DFT results

DFT (r2SCAN) run on MoMg3N4 in Pmn2_1, #31 finished: ε_inf = 4.88, min. optical phonon freq. (Γ point) = 150 cm-1, max. Gamma-point phonon frequency (incl. LO/TO splitting) = 882 cm-1, average frequency ω_avg of the polar lattice vibrations = 429 cm-1
DFT (r2SCAN) run on Bi12GeO20 in I23, #197 finished: ε_inf = 5.67, minimum optical vibrational frequency = 45 cm-1, max. Gamma-point phonon frequency (incl. LO/TO splitting) = 709 cm-1
HSE06, on the structure from r2SCAN run on LiLa2FeO6 in R-3 finished: ε_inf = 5.60
HSE06, on the structure from r2SCAN+U run on Mo3FeCs4O12 in Cc, #9 finished: ε_inf = 2.91